Simulation summary

BiLaCaSrO$_{6}$(001) surface (Pc, no. 7) | r2SCAN meta-GGA (remark: may be polar) | surface energy σ: 1.25 J m⁻²
HgCd2 (I4/mmm), (111) surface | r2SCAN meta-GGA | surface energy σ: 0.47 J m⁻²
RbKTe (P4/nmm), (102) surface | r2SCAN+rVV10 | surface energy σ: 0.30 J m⁻²
SnCu$_{2}$Se$_{2}$S(001) surface (Cmc2$_{1}$, no. 36) | r2SCAN meta-GGA | surface energy σ: 0.29 J m⁻²
Zr$_{2}$ScN$_{2}$(001) surface (Immm, no. 71) | r2SCAN meta-GGA | surface energy σ: 1.92 J m⁻²
GeAsTe3 (P21/m), (10-1) surface | r2SCAN+rVV10 | surface energy σ: 0.22 J m⁻²
AuZnCuSiTe$_{4}$(110) surface (I$\bar{4}$, no. 82) | r2SCAN+rVV10 | surface energy σ: 0.54 J m⁻²
HgCd4Te5 (R3m), (11-23) surface | r2SCAN meta-GGA | surface energy σ: 0.29 J m⁻²
Sr$_{2}$SiS$_{4}$(011) surface (P2$_{1}$/m, no. 11) | r2SCAN+rVV10 | surface energy σ: 0.45 J m⁻²
NiTaO4 (I41md), (110) surface | r2SCAN meta-GGA | surface energy σ: 1.10 J m⁻²
Sc2Hf3Ge4 (P21/c), (001) surface | r2SCAN meta-GGA | surface energy σ: 1.69 J m⁻²
ZnPd$_{5}$Mn$_{2}$(221) surface (Cmmm, no. 65) | r2SCAN meta-GGA | surface energy σ: 1.52 J m⁻²
Cu2HgSiSe3S (Cm), (11-1) surface | r2SCAN+rVV10 | surface energy σ: 0.55 J m⁻²
Nb$_{4}$Sr$_{3}$O$_{12}$(100) surface (Im$\bar{3}$, no. 204) | r2SCAN meta-GGA | surface energy σ: 1.14 J m⁻²
G-phase Co$_{16}$Ta$_{6}$Ge$_{7}$(311) surface | r2SCAN meta-GGA | surface energy σ: 2.39 J m⁻²
Nb8Ru (Fmmm), (101) surface | r2SCAN+rVV10 | surface energy σ: 2.92 J m⁻²